compound  symmetry  system  theory  remark  result
SrMn2F6  P-31m  (10-11) surface, 14.0 Å film  optB88-vdW  -  electron affinity 2.47 eV
Ti2Pt2SSe7  P3m1  Te substituting for Se (site 6 of 7), 1 in 21  HSE12  -  density of states within about 0.4 eV of the Fermi level 0.098 states/eV per atom
LaRhIn  P-62m  (10-10) surface, 6.5 Å film  r2SCAN+D3(BJ)  -  surface energy 1.31 J/m2
Mn5Si3-type Zr5Si3  P63/mcm  Ag substituting for Zr (8-fold site), 1 in 20  r2SCAN meta-GGA  -  lattice constant a 7.979 Å; lattice constant c 5.571 Å; mean distance from the doped site to its 8 nearest neighbours 2.844 Å; change in volume per atom -0.428 %
CaBiO3  P21/c  -  MACE-MPA-0 (machine-learned potential)  -  volume 14.8 Å³/atom
theta-TaN  P-6m2  P substituting for N, 1 in 18  HSE06 hybrid DFT  -  density of states within about 0.4 eV of the Fermi level 0.030 states/eV per atom
calcium gallium oxide CaGa2O4  Fd-3m  substitutional sodium on the calcium site, site fraction 1/4  PET-OMat-S (machine-learned potential)  -  substitution energy 4.26 eV
CaPdSnGe  Cmc21  -  PET-MAD-S 1.6 (machine-learned potential)  -  bulk modulus 66 GPa
Ta6MnFeIr8 intermetallic  Immm  -  r2SCAN meta-GGA  -  density 18.44 g/cm³; mean distance to the nearest neighbour 2.681 Å; lattice constant a 7.476 Å; lattice constant b 8.033 Å; lattice constant c 8.201 Å; mean distance from Mn to its 12 nearest neighbours 2.773 Å
IrNi8 intermetallic  I4/mmm  neutral antisite iridium on the nickel sublattice (next to 1 Ir and 11 Ni), 27-atom host supercell  r2SCAN meta-GGA  -  density of states within about 0.4 eV of the Fermi level 1.085 states/eV per atom; spin polarisation near the Fermi level -61.27 %; largest spin moment on one atom 0.909 μB
Mo3Ru  Pm-3n  -  r2SCAN meta-GGA  -  density of states within about 0.4 eV of the Fermi level 1.037 states/eV per atom
CrFePt6 intermetallic  P4/mmm  substitutional manganese on the iron site, site fraction 1/4  r2SCAN meta-GGA  -  density of states within about 0.4 eV of the Fermi level 0.916 states/eV per atom; spin polarisation near the Fermi level 33.36 %; net spin moment of the cell 32.21 μB; largest spin moment on one atom 4.087 μB
Mg9InGa2  P4/mmm  Ge substituting for Ga, 12.5% Ge  DFT (PBEsol)  -  density of states within about 0.4 eV of the Fermi level 0.393 states/eV per atom
titanium gallium carbide Ti6Ga2C  Fm-3m  (111) surface, 14.0 Å thick layer  DFT (PBEsol)  doubtful  spin polarisation near the Fermi level 7.52 %
As1 N2 S2 Y6  C2/m  substitutional titanium on the yttrium site (site 1 of 2), site fraction 1/24  r2SCAN meta-GGA  -  density of states within about 0.4 eV of the Fermi level 0.392 states/eV per atom
Fe4Pd2Pt3 intermetallic  Fmm2  -  HISS  doubtful: the cells may be in different spin or electronic states, so their differences needn't come from the stated change  density of states within about 0.4 eV of the Fermi level 0.287 states/eV per atom; spin polarisation near the Fermi level -13.54 %
AgCu intermetallic  P4/nmm  (100) surface, 7.1 Å thick layer  HSE06 hybrid DFT  -  work function 4.03 eV
Cu4 Mn1 S7 Si2  P1  -  r2SCAN meta-GGA  -  lattice constant a 5.325 Å; lattice constant b 6.346 Å; lattice constant c 8.297 Å
ZrTaRu intermetallic  I4mm  (110) surface, 11.3 Å thick layer  r2SCAN meta-GGA  -  mean distance to the nearest neighbour 2.659 Å; distance between the film's outermost nuclei 9.357 Å; shortest distance between two atoms 2.534 Å
lutetium thallium carbide Lu3TlC  Pm-3m  -  SG4  -  density of states within about 0.4 eV of the Fermi level 0.246 states/eV per atom
Ag4CuIn  P3m1  -  DFT (PBEsol)  -  formation energy 0.08 eV/atom
bismuth gallium oxide BiGaO3  Pcca  substitutional arsenic on the gallium site, x_As = 25%  PBEsol0  -  calculated widest gap near the Fermi level 4.400 eV; calculated gap between filled and empty levels 4.400 eV
scandium silicide Sc4Si3  I-43d  substitutional germanium on the silicon site, site fraction 1/12  TM  -  density of states within about 0.4 eV of the Fermi level 0.500 states/eV per atom
Mn2CoIn intermetallic  F-43m  substitutional nickel on the cobalt site, site fraction 1/8  r2SCAN meta-GGA  doubtful  lattice constant a 6.207 Å; mean distance from the doped site to its 8 nearest neighbours 2.687 Å; change in volume per atom -0.056 %
CrCo5Al4 intermetallic  P4/mmm  (110) surface, 8.0 Å thick layer  PET-OMat-S (machine-learned potential)  -  surface energy 2.12 J/m2
titanium tantalum silicide Ti3Ta3Si4  C2  neutral missing titanium atom (site 2 of 2), 30-atom host supercell  HSEsol  -  density of states within about 0.4 eV of the Fermi level 0.345 states/eV per atom
FeMo5Co intermetallic  Amm2  -  DFT (PBEsol)  -  volume 14.1 Å³/atom
As7 Ga1 In7 P1  P1  neutral missing arsenic atom (site 2 of 7), 32-atom supercell, elemental reference states  SevenNet-0 (machine-learned potential)  -  formation energy 1.74 eV
Mg4SnSiO8  C2/m  neutral O vacancy (next to 3 Mg and 1 Si), 28-atom cell, from the pure elements  HSE06 hybrid DFT  -  formation energy 6.53 eV
CaMgSb2  -  (100) film, about 9 Å thick ({100} on the underlying tetragonal axes), with Cd for the outermost Mg  optPBE-vdW  -  electron affinity 4.07 eV
MoRh3Al2 intermetallic  P4/mmm  (110) surface, 6.1 Å thick layer  vdW-DF-cx  -  density of states within about 0.2 eV of the Fermi level 0.753 states/eV per atom
BeSiSb2  I-42d  Ga substituting for Si, 1 in 8  rSCAN  doubtful: it includes the strain energy of another functional's geometry  substitution energy -0.34 eV